First-principles data

r²SCAN+rVV10 predicts that an unsupported 10-cation-layer ZrO2 (112) slab cleaved from the tetragonal P42/nmc phase (pristine surface, indexed using lattice parameters 3.6, 3.6 and 5.2 Å) (remark: this method missed its lab check) has a change from the bulk in the spacing between cation layers 1 and 2 (counted from the surface, mean of both faces) of -16.2 %, a change from the bulk in the spacing between cation layers 2 and 3 (counted from the surface, mean of both faces) of 9.9 %, a change from the bulk in the spacing between cation layers 3 and 4 (counted from the surface, mean of both faces) of -1.5 %, a change from the bulk in the spacing between cation layers 4 and 5 (counted from the surface, mean of both faces) of 0.3 % and a change from the bulk in the spacing between cation layers 5 and 6 (counted from the surface, mean of both faces) of 0.1 %.
r²SCAN+rVV10 gives a freestanding HfO2 membrane with (-111) faces and 6 cation layers, derived from the monoclinic P21/c polymorph (surface cell: 2 × 1, adsorbates: none) (remark: this method missed its lab check) a change from the bulk in the spacing between cation layers 1 and 2 (counted from the surface, mean of both faces) of 0.5 %, a change from the bulk in the spacing between cation layers 2 and 3 (counted from the surface, mean of both faces) of 0.1 % and a change from the bulk in the spacing between cation layers 3 and 4 (counted from the surface, mean of both faces) of 0.1 %.
r²SCAN+rVV10 predicts that a free-standing (101) film of 6 cation layers cut from tetragonal (P42/nmc) Hf0.5Zr0.5O2 (indexed on a 3.6 × 3.6 × 5.2 Å cell, Hf and Zr in alternate planes, bare) (remark: this method missed its lab check) has a change from the bulk in the spacing between cation layers 1 and 2 (counted from the surface, mean of both faces) of -1.9 %, a change from the bulk in the spacing between cation layers 2 and 3 (counted from the surface, mean of both faces) of -0.2 % and a change from the bulk in the spacing between cation layers 3 and 4 (counted from the surface, mean of both faces) of -0.2 %.